PET-OMat-S (machine-learned potential) gives monoclinic FeCoNi₄ (No. 11) a bulk modulus K of 178 GPa. r2SCAN gives Cs2KHfOF5 (I4mm) a bulk modulus K of 38 GPa. GAM predicts that orthorhombic Cs₂AuBi (No. 63) (-1.5% biaxial strain parallel to (100)) has a m_e* of 0.19 m₀. HSE06 gives orthorhombic CaMgTi₄O₁₀ (No. 38) (uniaxial [001] strain of +0.5%) a maximum distance from O to its first-shell neighbors of 2.142 Å.